Computed values

formula  system  theory  remark  per-cell infrared absorption intensity summed over x and y in the surface plane [km/mol]
α-cristobalite SiO2(101) slab bearing 4.9 single silanols (≡Si-OH) per square nanometer of surface  band of the Mo-O stretch of OH bonded to Mo (mixed with the torsion of OH bonded to Mo; 2 modes per cell) at the reacting site after the step O-MoOCl3* + H2O → O-MoOCl2(OH)* + HCl (earlier: MoOCl4 binds at O-H and loses Cl as HCl), 1.6 nm² surface cell  PBEsol  not checked against measurements; the product may have lower forms; less sure, as it couples to atoms that were held; rough, from few k-points  390